Calculated properties

Q: What does a mean-field microkinetic model on r2SCAN+rVV10//rev-vdW-DF2 (worse than guessing on published processes) give for Pt growth on Pt(111) by thermal ALD, half-cycle A: Pt(CH3)2(CO)2, half-cycle B: (CH3)3CNH2 (doses: 10 Pa for 2 s then 100 Pa for 10 s, with 5 s purges) (remark: this model missed its lab check; the model has no sink for the precursor's carbon, so any that stays limits growth; unlimited, CVD-like growth from an endless supply of gas, with solid C favoured)?
A: The net areal density of Pt atoms added per cycle at 300 °C is 900 atoms/nm².